- AgFeGa4Se8 (P1): PBE unit cell dimension a 5.484 Å, unit-cell edge length b 7.045 Å, c 10.47 Å
- ZrV2N3 (P-3m1): PBEsol unit cell dimension a 3.014 Å, c 7.274 Å, volumetric mass density 6.820 g/cc, nearest-neighbor distance averaged over all atoms 2.095 Å, shortest nearest-neighbor distance 2.067 Å
- Mg4ZnO5 (Immm), In substituting for Zn, 1 in 5: PBEsol unit cell dimension a 3.013 Å, unit-cell edge length b 4.254 Å, c 15.09 Å, average distance from the impurity site to the 6 nearest atoms 2.208 Å, relative change in mean atomic volume 2.714 %
- GaAl2B3N6 (P3m1), silicon atom occupying a boron lattice site (site 2 of 3), 1 in every 12 substituted: r²SCAN unit cell dimension a 2.879 Å, c 14.20 Å, average distance from the impurity site to the 4 nearest atoms 1.827 Å, relative change in mean atomic volume 1.991 %
- NbWS3Te (P3m1), bismuth atom occupying a tellurium lattice site, biaxially strained by +0.8% in the ordered crystal's own (0001) plane, 1 out of 4: rev-vdW-DF2 unit cell dimension a 3.338 Å, c 12.55 Å, average distance from the impurity site to the 3 nearest atoms 2.961 Å, relative change in mean atomic volume 0.193 %
- W3Mo (P2/m): PBEsol unit cell dimension a 2.724 Å, unit-cell edge length b 4.464 Å, c 5.222 Å
- In2Ga3AlSb6 (Pmm2), tellurium atom occupying an antimony lattice site (site 2 of 4), 1 in every 12 substituted: PBEsol unit cell dimension a 4.431 Å, unit-cell edge length b 13.42 Å, c 6.277 Å, average distance from the impurity site to the 4 nearest atoms 2.805 Å, relative change in mean atomic volume 1.363 %
- SnSi6C7 (R3m), nitrogen atom occupying a carbon lattice site (site 2 of 7), with 14.3% nitrogen: PBE unit cell dimension a 3.174 Å, c 53.95 Å, average distance from the impurity site to the 4 nearest atoms 1.900 Å, relative change in mean atomic volume -0.679 %